Simulation summary

When AlB2-type titanium diboride [#191] (sheared by +1.12% between the [1$\bar{1}$00] and [11$\bar{2}$0] axes) is calculated with rVV10, the DOS near E$_{F}$ (about ±0.2 eV) is 0.138 states/eV per atom, the strain energy is 0.973 meV/atom and the σ$_{shear}$ is 3.238 GPa. We ran LDA on tetragonal HfRhCuZn [#119] (at the lattice parameters of HfRhPtZn) and found that its DOS near E$_{F}$ (about ±0.2 eV) is 0.702 states/eV per atom and its average band velocity magnitude at E$_{F}$ is 2.895 10⁵ m/s. When L12 NbRu$_{3}$ (uniaxial strain ε = +2.4% along [110]) is calculated with PBEsol, the DOS near E$_{F}$ (about ±0.2 eV) is 1.137 states/eV per atom, the average band velocity magnitude at E$_{F}$ is 4.659 10⁵ m/s and the longitudinal stress in uniaxial tension (+) or compression (−) is 7.870 GPa. When trigonal HfTaVN$_{3}$ [#156] (at the lattice parameters of HfTaNbN$_{3}$) is calculated with r²SCAN, the DOS near E$_{F}$ (about ±0.2 eV) is 0.613 states/eV per atom.